Relaxed structures from a DFT study of SiH2Cl2 adsorbed on Si-terminated MnP-type RhSi(011) (axes b < a < c) precovered with 20.2 Rh per nm²

They can include metastable forms and reference structures, such as a clean host or a free molecule. Learned potentials proposed many of the starting structures, and made any amorphous part.

A slab (Cl2H2Rh80Si49), relaxed in rev-vdW-DF2 with the first 48 atoms held:
133
Lattice="13.2151 0 0 -5.5688 11.9845 0 0 0 27.5" pbc="T T F"
Si 12.645 1.027 6
Si 5.431 1.414 6
Si 7.949 4.023 6
Si 0.735 4.41 6
Si 3.253 7.019 6
Si 9.255 7.406 6
Si -1.443 10.016 6
Si 4.559 10.403 6
Rh 10.353 0.718 6.726
Rh 1.421 2.201 6.726
Rh 5.657 3.714 6.726
Rh 9.94 5.197 6.726
Rh 0.961 6.71 6.726
Rh 5.244 8.194 6.726
Rh -3.735 9.707 6.726
Rh 0.548 11.19 6.726
Rh 3.475 0.243 6.992
Rh 7.711 1.756 6.992
Rh -1.221 3.239 6.992
Rh 3.015 4.752 6.992
Rh 7.298 6.235 6.992
Rh -1.681 7.748 6.992
Rh 2.602 9.231 6.992
Rh 6.838 10.744 6.992
Si 3.701 2.543 7.718
Si 9.702 2.93 7.718
Si -0.995 5.539 7.718
Si 5.006 5.926 7.718
Si 7.524 8.535 7.718
Si 0.31 8.922 7.718
Si 2.828 11.531 7.718
Si -4.386 11.918 7.718
Si 0.161 2.173 8.795
Si 6.162 2.559 8.795
Si 8.68 5.169 8.795
Si 1.466 5.556 8.795
Si 3.984 8.165 8.795
Si -3.23 8.552 8.795
Si -0.712 11.161 8.795
Si 5.289 11.548 8.795
Rh 6.848 0.35 9.521
Rh 11.084 1.863 9.521
Rh 2.152 3.346 9.521
Rh 6.388 4.859 9.521
Rh -2.544 6.343 9.521
Rh 1.692 7.856 9.521
Rh 5.975 9.339 9.521
Rh -3.004 10.852 9.521
Rh 4.229 1.409 9.771
Rh 8.451 2.933 9.783
Rh -0.47 4.403 9.771
Rh 3.755 5.929 9.771
Rh 8.051 7.394 9.767
Rh -0.937 8.913 9.76
Rh 3.354 10.4 9.778
Rh 7.578 11.922 9.757
Si 1.975 1.067 10.534
Si -0.299 6.722 10.549
Si 5.802 7.058 10.547
Si 8.226 9.725 10.526
Si 9.094 0.74 10.558
Si 4.397 3.727 10.562
Si 10.489 4.058 10.56
Si 1.093 10.055 10.552
Si -2.463 9.697 11.53
Si 5.606 0.344 11.565
Si 11.594 0.751 11.581
Si 0.907 3.344 11.559
Si 6.89 3.733 11.57
Si 9.424 6.327 11.569
Si 2.192 6.738 11.559
Si 4.723 9.337 11.562
Rh 6.732 10.532 12.241
Rh 3.31 0.05 12.287
Rh 7.614 1.546 12.308
Rh -1.386 3.076 12.331
Rh 2.925 4.555 12.29
Rh 7.136 6.078 12.32
Rh -1.771 7.515 12.289
Rh 2.448 9.082 12.318
Rh 0.62 1.048 12.43
Rh 4.423 7.039 12.428
Rh 8.755 8.492 12.447
Rh 4.898 2.471 12.499
Rh 9.14 4.038 12.481
Rh 0.233 5.498 12.48
Rh -0.234 10.02 12.473
Rh 4.082 11.508 12.48
Si -4.509 10.984 13.628
Si 9.619 2.033 13.737
Si 4.864 5.038 13.697
Si -1.785 4.983 13.75
Si 0.114 7.999 13.795
Si 6.806 8.088 13.791
Si 2.078 11.077 13.753
Si 2.937 1.885 13.856
Rh 1.095 3.267 13.928
Rh 6.76 3.8 13.939
Rh 2.095 6.806 13.937
Rh -2.605 9.751 13.879
Rh 5.66 0.248 13.954
Rh 11.554 0.759 13.99
Rh 9.526 6.286 13.953
Rh 4.822 9.239 13.951
Rh 7.683 1.621 15.107
Rh 2.998 4.663 15.108
Rh 2.474 9.175 15.132
Rh 6.911 10.52 15.096
Rh 0.697 0.825 15.228
Rh 8.962 3.866 15.248
Rh 0.127 5.337 15.208
Rh 7.215 6.185 15.155
Rh 4.389 6.863 15.175
Rh -1.787 7.6 15.235
Rh 3.328 0.01 15.303
Rh 4.83 2.314 15.259
Rh 8.688 8.413 15.348
Rh -0.378 9.882 15.287
Rh 3.954 11.346 15.256
Rh -1.049 3.024 15.375
Rh 10.127 1.697 16.092
Rh -2.324 5.213 16.067
Rh 0.714 7.632 16.125
Rh 1.472 11.383 16.13
Rh 2.389 2.45 16.214
Rh 5.459 4.68 16.162
Rh 6.148 8.354 16.183
H -0.294 1.812 16.357
Rh -2.655 9.723 16.583
Si -4.596 10.949 16.713
Cl 4.395 2.972 17.584
H -3.056 9.631 18.104
Cl 7.833 11.363 18.614

A slab (Cl2H2Rh80Si49), relaxed in rev-vdW-DF2 with the first 48 atoms held:
133
Lattice="13.2151 0 0 -5.5688 11.9845 0 0 0 27.5" pbc="T T F"
Si 12.645 1.027 6
Si 5.431 1.414 6
Si 7.949 4.023 6
Si 0.735 4.41 6
Si 3.253 7.019 6
Si 9.255 7.406 6
Si -1.443 10.016 6
Si 4.559 10.403 6
Rh 10.353 0.718 6.726
Rh 1.421 2.201 6.726
Rh 5.657 3.714 6.726
Rh 9.94 5.197 6.726
Rh 0.961 6.71 6.726
Rh 5.244 8.194 6.726
Rh -3.735 9.707 6.726
Rh 0.548 11.19 6.726
Rh 3.475 0.243 6.992
Rh 7.711 1.756 6.992
Rh -1.221 3.239 6.992
Rh 3.015 4.752 6.992
Rh 7.298 6.235 6.992
Rh -1.681 7.748 6.992
Rh 2.602 9.231 6.992
Rh 6.838 10.744 6.992
Si 3.701 2.543 7.718
Si 9.702 2.93 7.718
Si -0.995 5.539 7.718
Si 5.006 5.926 7.718
Si 7.524 8.535 7.718
Si 0.31 8.922 7.718
Si 2.828 11.531 7.718
Si -4.386 11.918 7.718
Si 0.161 2.173 8.795
Si 6.162 2.559 8.795
Si 8.68 5.169 8.795
Si 1.466 5.556 8.795
Si 3.984 8.165 8.795
Si -3.23 8.552 8.795
Si -0.712 11.161 8.795
Si 5.289 11.548 8.795
Rh 6.848 0.35 9.521
Rh 11.084 1.863 9.521
Rh 2.152 3.346 9.521
Rh 6.388 4.859 9.521
Rh -2.544 6.343 9.521
Rh 1.692 7.856 9.521
Rh 5.975 9.339 9.521
Rh -3.004 10.852 9.521
Rh 4.227 1.409 9.772
Rh 8.45 2.934 9.77
Rh -0.466 4.404 9.77
Rh 3.756 5.925 9.771
Rh 8.051 7.402 9.772
Rh -0.942 8.922 9.771
Rh 3.356 10.395 9.766
Rh 7.578 11.918 9.772
Si 9.095 0.739 10.535
Si 10.491 4.066 10.541
Si -0.298 6.731 10.546
Si 5.792 7.058 10.549
Si 1.095 10.058 10.542
Si 1.969 1.065 10.555
Si 4.398 3.729 10.554
Si 8.218 9.729 10.551
Si 5.603 0.34 11.565
Si 11.598 0.733 11.562
Si 0.913 3.332 11.561
Si 6.895 3.731 11.568
Si 9.427 6.337 11.564
Si 2.208 6.717 11.562
Si 4.736 9.319 11.567
Si -2.494 9.723 11.564
Rh 3.321 0.072 12.296
Rh 7.618 1.535 12.28
Rh -1.382 3.061 12.288
Rh 2.928 4.535 12.292
Rh 7.14 6.059 12.296
Rh -1.777 7.532 12.287
Rh 2.446 9.046 12.274
Rh 6.739 10.526 12.301
Rh 9.134 4.033 12.442
Rh 4.062 11.478 12.437
Rh 0.615 1.034 12.463
Rh 4.945 2.499 12.473
Rh 0.241 5.49 12.454
Rh 4.451 7.024 12.467
Rh 8.753 8.493 12.459
Rh -0.249 10.023 12.457
Si 9.55 2.026 13.715
Si -1.756 5.029 13.74
Si 0.151 8.001 13.742
Si 6.742 8.029 13.74
Si 2.064 11.002 13.709
Si 2.956 1.996 13.769
Si 4.868 5.005 13.752
Si -4.556 11.023 13.769
Rh 1.033 3.252 13.934
Rh 9.521 6.253 13.947
Rh 2.096 6.787 13.943
Rh -2.615 9.792 13.94
Rh 5.731 0.251 13.968
Rh 11.448 0.783 13.957
Rh 6.814 3.777 13.959
Rh 4.798 9.259 13.962
Rh 7.718 1.619 15.146
Rh -1.289 3.154 15.14
Rh 7.202 6.152 15.145
Rh 2.44 9.164 15.137
Rh 3.421 0.137 15.196
Rh 9.118 3.839 15.21
Rh 2.974 4.631 15.159
Rh 0.138 5.321 15.226
Rh 4.343 6.849 15.242
Rh -1.744 7.644 15.15
Rh 8.627 8.338 15.231
Rh -0.358 9.839 15.233
Rh 6.77 10.629 15.176
Rh 3.883 11.359 15.218
Rh 0.481 0.871 15.267
Rh 4.835 2.325 15.262
Rh 2.345 2.355 16.117
Rh 5.42 4.627 16.126
Rh -2.318 5.379 16.127
Rh 0.699 7.604 16.126
Rh 6.163 8.358 16.126
Rh -3.98 10.633 16.124
Rh 10.222 1.587 16.185
Rh 1.374 11.416 16.199
H 4.854 10.824 18.027
Cl 1.941 10.861 18.516
Cl 9.542 1.605 18.563
Si 3.887 11.526 18.905
H 4.061 11.359 20.369

A slab (Cl2H2Rh80Si49), relaxed in rev-vdW-DF2 with the first 48 atoms held:
133
Lattice="13.2151 0 0 -5.5688 11.9845 0 0 0 27.5" pbc="T T F"
Si 12.645 1.027 6
Si 5.431 1.414 6
Si 7.949 4.023 6
Si 0.735 4.41 6
Si 3.253 7.019 6
Si 9.255 7.406 6
Si -1.443 10.016 6
Si 4.559 10.403 6
Rh 10.353 0.718 6.726
Rh 1.421 2.201 6.726
Rh 5.657 3.714 6.726
Rh 9.94 5.197 6.726
Rh 0.961 6.71 6.726
Rh 5.244 8.194 6.726
Rh -3.735 9.707 6.726
Rh 0.548 11.19 6.726
Rh 3.475 0.243 6.992
Rh 7.711 1.756 6.992
Rh -1.221 3.239 6.992
Rh 3.015 4.752 6.992
Rh 7.298 6.235 6.992
Rh -1.681 7.748 6.992
Rh 2.602 9.231 6.992
Rh 6.838 10.744 6.992
Si 3.701 2.543 7.718
Si 9.702 2.93 7.718
Si -0.995 5.539 7.718
Si 5.006 5.926 7.718
Si 7.524 8.535 7.718
Si 0.31 8.922 7.718
Si 2.828 11.531 7.718
Si -4.386 11.918 7.718
Si 0.161 2.173 8.795
Si 6.162 2.559 8.795
Si 8.68 5.169 8.795
Si 1.466 5.556 8.795
Si 3.984 8.165 8.795
Si -3.23 8.552 8.795
Si -0.712 11.161 8.795
Si 5.289 11.548 8.795
Rh 6.848 0.35 9.521
Rh 11.084 1.863 9.521
Rh 2.152 3.346 9.521
Rh 6.388 4.859 9.521
Rh -2.544 6.343 9.521
Rh 1.692 7.856 9.521
Rh 5.975 9.339 9.521
Rh -3.004 10.852 9.521
Rh 4.222 1.413 9.78
Rh 8.447 2.929 9.765
Rh -0.462 4.401 9.786
Rh 3.758 5.922 9.772
Rh 8.046 7.399 9.767
Rh -0.942 8.924 9.755
Rh 3.357 10.399 9.757
Rh 7.582 11.923 9.767
Si -0.283 6.726 10.521
Si 5.788 7.064 10.547
Si 8.21 9.726 10.549
Si 1.103 10.06 10.508
Si 9.09 0.738 10.551
Si 1.954 1.072 10.564
Si 4.389 3.733 10.574
Si 10.5 4.049 10.557
Si 9.397 6.3 11.545
Si 5.584 0.344 11.559
Si 11.605 0.745 11.566
Si 0.948 3.347 11.588
Si 6.876 3.723 11.578
Si 2.253 6.73 11.56
Si 4.752 9.381 11.569
Si -2.511 9.715 11.561
Rh -1.806 7.5 12.21
Rh 3.307 0.065 12.306
Rh 7.577 1.528 12.28
Rh -1.363 3.074 12.337
Rh 2.978 4.572 12.347
Rh 7.132 6.058 12.307
Rh 2.454 9.074 12.254
Rh 6.78 10.558 12.306
Rh 9.108 3.983 12.427
Rh -0.264 10.013 12.395
Rh 0.63 1.054 12.509
Rh 4.933 2.487 12.503
Rh 0.269 5.509 12.458
Rh 4.493 7.101 12.488
Rh 8.77 8.474 12.458
Rh 4.009 11.511 12.492
Si 0.161 7.955 13.59
Si 9.561 1.999 13.703
Si 6.786 8.12 13.717
Si 2.949 2.03 13.782
Si -1.682 5.055 13.796
Si 4.867 5.104 13.844
Si 1.944 10.875 13.774
Si -4.586 10.998 13.801
Rh 9.519 6.14 13.917
Rh 2.136 6.855 13.908
Rh 4.823 9.351 13.948
Rh -2.58 9.775 13.929
Rh 5.625 0.22 13.954
Rh 11.465 0.758 13.96
Rh 1.047 3.33 13.973
Rh 6.778 3.808 13.985
Rh 3.156 0.108 15.131
Rh 7.719 1.588 15.117
Rh -1.666 7.564 15.063
Rh -0.237 9.751 15.117
Rh -1.281 3.197 15.207
Rh 9.103 3.807 15.201
Rh 7.114 6.232 15.166
Rh 8.905 8.21 15.221
Rh 0.505 1.008 15.282
Rh 4.856 2.278 15.263
Rh 2.926 4.772 15.255
Rh 0.16 5.473 15.288
Rh 4.525 7.057 15.268
Rh 2.504 9.075 15.331
Rh 3.824 11.367 15.268
Rh 6.521 8.881 15.944
Rh -4.548 10.586 16.057
Rh 6.279 11.466 16.094
Rh 10.188 1.605 16.183
Rh 2.364 2.458 16.162
Rh 5.426 4.631 16.207
Rh -2.38 5.407 16.163
Rh 1.399 11.357 16.155
H 7.521 7.42 16.467
Rh 0.573 7.69 16.529
Si 2.631 6.677 16.626
Cl 4.349 2.772 17.577
H 0.735 7.423 18.063
Cl 3.544 6.392 18.52

A slab (Cl2H2Rh80Si49), relaxed in rev-vdW-DF2 with the first 48 atoms held:
133
Lattice="13.2151 0 0 -5.5688 11.9845 0 0 0 27.5" pbc="T T F"
Si 12.645 1.027 6
Si 5.431 1.414 6
Si 7.949 4.023 6
Si 0.735 4.41 6
Si 3.253 7.019 6
Si 9.255 7.406 6
Si -1.443 10.016 6
Si 4.559 10.403 6
Rh 10.353 0.718 6.726
Rh 1.421 2.201 6.726
Rh 5.657 3.714 6.726
Rh 9.94 5.197 6.726
Rh 0.961 6.71 6.726
Rh 5.244 8.194 6.726
Rh -3.735 9.707 6.726
Rh 0.548 11.19 6.726
Rh 3.475 0.243 6.992
Rh 7.711 1.756 6.992
Rh -1.221 3.239 6.992
Rh 3.015 4.752 6.992
Rh 7.298 6.235 6.992
Rh -1.681 7.748 6.992
Rh 2.602 9.231 6.992
Rh 6.838 10.744 6.992
Si 3.701 2.543 7.718
Si 9.702 2.93 7.718
Si -0.995 5.539 7.718
Si 5.006 5.926 7.718
Si 7.524 8.535 7.718
Si 0.31 8.922 7.718
Si 2.828 11.531 7.718
Si -4.386 11.918 7.718
Si 0.161 2.173 8.795
Si 6.162 2.559 8.795
Si 8.68 5.169 8.795
Si 1.466 5.556 8.795
Si 3.984 8.165 8.795
Si -3.23 8.552 8.795
Si -0.712 11.161 8.795
Si 5.289 11.548 8.795
Rh 6.848 0.35 9.521
Rh 11.084 1.863 9.521
Rh 2.152 3.346 9.521
Rh 6.388 4.859 9.521
Rh -2.544 6.343 9.521
Rh 1.692 7.856 9.521
Rh 5.975 9.339 9.521
Rh -3.004 10.852 9.521
Rh 4.229 1.408 9.77
Rh 8.45 2.932 9.77
Rh -0.468 4.404 9.77
Rh 3.757 5.926 9.774
Rh 8.051 7.4 9.772
Rh -0.942 8.922 9.769
Rh 3.358 10.398 9.768
Rh 7.578 11.919 9.773
Si 9.093 0.743 10.537
Si 1.972 1.069 10.548
Si 10.489 4.062 10.548
Si -0.299 6.73 10.546
Si 8.219 9.727 10.547
Si 1.092 10.059 10.538
Si 4.397 3.731 10.552
Si 5.791 7.059 10.554
Si 5.604 0.34 11.567
Si 11.598 0.733 11.57
Si 0.91 3.335 11.563
Si 6.901 3.732 11.561
Si 9.426 6.324 11.563
Si 2.207 6.72 11.562
Si 4.735 9.322 11.568
Si -2.493 9.722 11.563
Rh 3.318 0.07 12.295
Rh 7.614 1.532 12.289
Rh -1.376 3.06 12.288
Rh 2.922 4.534 12.291
Rh 7.142 6.067 12.298
Rh -1.78 7.53 12.284
Rh 2.446 9.051 12.269
Rh 6.737 10.518 12.291
Rh 4.067 11.485 12.438
Rh 0.621 1.035 12.453
Rh 4.94 2.496 12.465
Rh 9.139 4.017 12.459
Rh 0.241 5.496 12.456
Rh 4.448 7.036 12.475
Rh 8.754 8.488 12.456
Rh -0.25 10.021 12.457
Si -1.758 5.016 13.74
Si 0.139 8.003 13.749
Si 6.733 8.053 13.736
Si -4.532 11.011 13.739
Si 2.039 11.015 13.68
Si 2.949 2.026 13.757
Si 9.531 1.994 13.776
Si 4.827 5.015 13.766
Rh 1.008 3.255 13.945
Rh 6.781 3.806 13.935
Rh 9.527 6.251 13.945
Rh 2.09 6.804 13.944
Rh -2.604 9.782 13.943
Rh 5.699 0.24 13.977
Rh 11.477 0.789 13.951
Rh 4.786 9.288 13.972
Rh -1.328 3.154 15.146
Rh 7.183 6.161 15.13
Rh 2.418 9.195 15.124
Rh 6.802 10.623 15.134
Rh 3.37 0.153 15.173
Rh 0.531 0.854 15.231
Rh 7.627 1.668 15.166
Rh 9.046 3.861 15.214
Rh 2.94 4.665 15.185
Rh 0.113 5.326 15.237
Rh 4.336 6.867 15.248
Rh -1.741 7.635 15.164
Rh 8.632 8.327 15.228
Rh -0.351 9.838 15.245
Rh 3.823 11.441 15.173
Rh 4.823 2.321 15.267
Rh 2.341 2.388 16.125
Rh 5.405 4.628 16.121
Rh -2.358 5.376 16.132
Rh 0.71 7.606 16.133
Rh 6.165 8.371 16.122
Rh -3.975 10.605 16.134
Rh 10.071 1.714 16.224
Rh 1.361 11.445 16.214
Cl 10.841 0.234 18.23
Cl 2.128 10.895 18.472
H 8.402 1.721 18.916
Si 8.997 0.393 19.178
H 9.226 0.051 20.602
